First-principles data

With PET-OMat-S (machine-learned potential), we obtain for Ga substituting for Si (next to 3 Ge and 1 Si) in Ge3Si (C2) (1 in 6) a substitutional energy of 0.00 eV.
With DFT-PBEsol, we obtain for Ga substituting for Pt in La8RuIrPt2 (P2/m) (1 in 8) a substitutional energy of 1.99 eV.
Calculations on In-site Al (Al$_\text{In}$) in InTi$_3$N (Pm$\bar{3}$m) (1-in-8 replacement) with PET-OMat-S (machine-learned potential) yield a substitutional energy of -0.52 eV.
Calculations on O-site F (F$_\text{O}$) (2-fold site) in ZnP$_2$O$_4$H$_4$ (Pmma) (1-in-16 replacement) with optPBE-vdW (remark: doubtful: it includes the strain energy of another functional's geometry) yield a substitutional energy of 2.22 eV.
With hybrid DFT (HSE06), we obtain for Pd-site Pt (Pt$_\text{Pd}$) (next to 8 Ag and 4 Pd) in Ag$_5$Pd$_4$ (C2/m) (1-in-16 replacement) (remark: doubtful: it includes the strain energy of another functional's geometry) a substitutional energy of 0.30 eV.
Calculations on Sn-site Ga (Ga$_\text{Sn}$) (site 2 of 2) in ordered Sn$_{0.25}$Si$_{0.75}$ (P$\bar{4}$m2) (1-in-6 replacement) with BEEF-vdW yield a substitutional energy of -0.22 eV.
With DFT (r2SCAN), we obtain for Fe-site Au (Au$_\text{Fe}$) in alpha-bismuth ferrite (1-in-8 replacement) a substitutional energy of 5.23 eV.
With r2SCAN+SOC, we obtain for Pt-site B (B$_\text{Pt}$) in platinum ditelluride (P$\bar{3}$m1) (1-in-18 replacement) (remark: doubtful: it includes the strain energy of another functional's geometry) a substitutional energy of 2.95 eV.
Calculations on Cu-site Pt (Pt$_\text{Cu}$) (next to 3 Ga and 6 La) in GaCuLa (P31m) (1-in-18 replacement) with DFT-PBEsol yield a substitutional energy of -1.88 eV.
Calculations on Tl-site Cd (Cd$_\text{Tl}$) in TlLi$_2$ (Cmcm) (1-in-12 replacement) with hybrid DFT (HSE06) yield a substitutional energy of 0.18 eV.
Calculations on Ga substituting for Al in Ta4NiAl (P4/mcc) (1 in 4) with r2SCAN+SOC (remark: doubtful: it includes the strain energy of another functional's geometry) yield a substitutional energy of -0.37 eV.
With DFT-PBEsol, we obtain for Au substituting for Pt (site 2 of 2) in Pt2Cu4Al9 (R3) (1 in 4) a substitutional energy of 1.81 eV.